DFT results

HSE12s predicts that the (11-20) surface plane of ZnBeTe2 [#156] (8.2 Å film) (remark: doubtful: it includes the strain energy of another functional's geometry) has a γ_surf of 0.25 J m⁻².

HSE06 hybrid DFT predicts that zeta′-SnAu5 has a calculated E_gap of 0.00 eV. Experiment gives it a band gap of 0 eV (a metal, no gap).

DFT-LDA predicts that Al2ZnNi3 [#123] (remark: doubtful: it includes the strain energy of another functional's geometry) has an E_f of -0.55 eV/atom.

HSE06 hybrid DFT predicts that the (001) surface plane of PtYbGe [#62] (11.2 Å film) has a work function of 2.84 eV.

optPBE-vdW gives a Ti substitutional on Ca in powellite (calcium molybdate) (1 in 4) a total magnetic moment per cell of 2 μ_B and a largest local spin magnetic moment μ_spin of 1.094 μ_B.

r2SCAN meta-GGA predicts that AgCo4MnTe7Se [R3m] has a DOS near E_F (about ±0.4 eV) of 0.293 states/eV per atom, a spin polarisation in the vicinity of the Fermi level of 22.04 %, a largest local spin magnetic moment μ_spin of 4.003 μ_B and a mixing energy relative to AgCo4MnSe8 and AgCo4MnTe8 in the F-43m structure of 12.31 meV atom⁻¹.

HSE03 gives In6Pt4Ba [#187] a DOS near E_F (about ±0.4 eV) of 0.313 states/eV per atom.

r2SCAN meta-GGA gives the (11-20) surface plane of GaZnTi [#187] (8.4 Å film) a γ_surf of 1.55 J m⁻².